- rhombohedral Sc3AlN4 (11-20) surface (space group R-3m, rhombohedral), 4.7 Å slab: PET-MAD-S 1.6 (machine-learned potential) surface formation energy 3.25 J/m2
- rhombohedral GaAlO3 (11-20) surface (space group R-3, rhombohedral), 9.9 Å slab: DFT-r2SCAN surface formation energy 1.94 J/m2
- Cr (space group Im-3m), (110) surface, 4.0 Å film: optB88-vdW (remark: doubtful: it includes the strain energy of another functional's geometry) surface formation energy 3.29 J/m2 [experiment: Cr (bcc, Im-3m): mean surface energy 2.2 J/m²]
- Pt2Si (space group P-62m), (10-10) surface, 11.2 Å film: DFT (LDA) (remark: doubtful: it includes the strain energy of another functional's geometry) surface formation energy 2.08 J/m2